Simulation summary

crystal  theory  remark  Q = E_f + E_m (E_f = 0 if no defect must form) [eV]
Al diffusion in bulk fcc Ir  DFT (PBEsol)  the same calculation in r2SCAN missed its lab check  4.45